First-principles data

formula	functional	r(Sr-F), leaving ligand, reactant geometry [Å]	total Mayer-Wiberg bond order to the leaving ligand	relaxed bond stiffness (inverse compliance) of the bond being cleaved [N/m]	q_Bader(LG), reactant (LG = leaving group) [e]	electronic dissociation energy with fragments kept at their geometries in the reactant [kJ/mol]
gas-phase reaction SrF2 → SrF + F	PBE0-D3(BJ)	2.111	0.25	201	-0.84	557